{"compound": "4H-SiC", "space_group": "P6_3mc", "system": "point defect Au_C, 4H phase, 1×10²⁰ cm⁻³ defects on C h sites, charge state +3, without free-carrier scattering, orientationally averaged", "method": "r²SCAN + T-matrix and Boltzmann transport", "remark": "this method missed its lab check on dopants that give free carriers; the defect's scattering is probably a little low", "reduction in lattice thermal conductivity at 300 K [%]": 70, "excess thermal resistivity at 300 K [m K/kW]": 5.4}